COH(a) → CO(a) + H(a) on the Si-terminated (110) face of Mo5Si3 by RPBE//rev-vdW-DF2 (remark: not checked against measurements) => reaction energy with each species adsorbed separately -0.84 eV
bare ruthenium(0001), reaction MoO2Cl2 → MoOCl2* + O* at a full inhibitor layer of butylphosphonic acid (bound by BuPO3H2 → PC4H10O3* + ½ H2; 5.7 per nm²), 1.57 nm² supercell by r2SCAN+rVV10 (remark: not checked against measurements; includes a rearrangement of the surface; other bonds change too; the inhibitors move aside, over an unknown barrier; the reference layer relaxed to a lower form) => reaction energy from the separated reactants to the adsorbed products -0.24 eV
formation of CH3* and an adsorbed nitrogen atom from CH3N* on nitrogen-terminated ε-TaN(10-11) by r2SCAN+rVV10//rev-vdW-DF2 (remark: not checked against measurements) => reaction energy with each species adsorbed separately -0.34 eV
the reaction CHCHO* → C2H2* + O* on Ir(111) by RPBE//rev-vdW-DF2 (remark: not checked against measurements) => reaction energy with each species adsorbed separately 0.06 eV